DFT results

trigonal BaAl$_{2}$C$_{2}$ [P-3m1] by DFT (PBEsol) → elastic stiffness constant C$_{33}$ 259.3 GPa, elastic stiffness constant C$_{44}$ 76.81 GPa, Hill-averaged Poisson ratio 0.200, longitudinal wave velocity of the polycrystalline aggregate 6.826 km/s, aggregate shear-wave velocity V$_{S}$ 4.182 km/s, Θ$_{D}$ (elastic) 557.5 K